DFT results

When RbMgH2F in P4/mmm, #123 is calculated with DFT (PBEsol), the calculated largest gap near EF is 2.526 eV and the calculated ε(lowest unoccupied) − ε(highest occupied) is 2.526 eV.

When a neutral S-on-Se antisite in SrGa2S2Se2 in Cccm (42-atom cell) is calculated with HSE06 hybrid DFT, the calculated largest gap near EF is 3.291 eV and the calculated ε(lowest unoccupied) − ε(highest occupied) is 3.291 eV.